Computed values

According to SevenNet-l3i5 (machine-learned potential), InBSb2 (space group R3m) has a Voigt–Reuss–Hill shear modulus of 7.95 GPa, an E$_{Hill}$ of 22.54 GPa, a c$_{11}$ of 76.72 GPa, a c$_{12}$ of 39.23 GPa, a c$_{13}$ of 27.15 GPa and a c$_{33}$ of 76.05 GPa.

At the MACE-MPA-0 (machine-learned potential) level, tetragonal PtZnAg$_2$ (space group P4mm, #99) shows a Voigt–Reuss–Hill shear modulus of 34.17 GPa, an E$_{Hill}$ of 92.18 GPa, a c$_{11}$ of 158.9 GPa, a c$_{12}$ of 64.20 GPa, a c$_{13}$ of 91.56 GPa and a c$_{33}$ of 109.1 GPa.

At the MACE-MPA-0 (machine-learned potential) level, tetragonal MnZnCo$_2$Se$_4$ (space group P$\bar{4}$2m, #111) (remark: doubtful: it relaxed to a cell whose proportions differ from the given one's by over 8%) shows a Voigt–Reuss–Hill shear modulus of 15.31 GPa, an E$_{Hill}$ of 39.36 GPa, a highest zone-center phonon frequency of the computed cell of 214.2 cm^-1, a MnCo$_3$Se$_4$–MnZn$_3$Se$_4$ mixing energy (P$\bar{4}$3m endmembers as reference) of 52.25 meV atom⁻¹, a Poisson's ratio (Hill) of 0.286 and a longitudinal sound speed in the polycrystalline material of 3.036 km s⁻¹.

According to PBEsol, triclinic RbAlBr$_3$Cl$_3$ (space group P1, #1) has a Voigt–Reuss–Hill shear modulus of 2.44 GPa, an E$_{Hill}$ of 6.33 GPa, a highest zone-center phonon frequency of the computed cell of 484.3 cm^-1, a RbAlBr$_6$–RbAlCl$_6$ mixing energy (P1 endmembers as reference) of 6.700 meV atom⁻¹, a Poisson's ratio (Hill) of 0.297 and a longitudinal sound speed in the polycrystalline material of 1.774 km s⁻¹.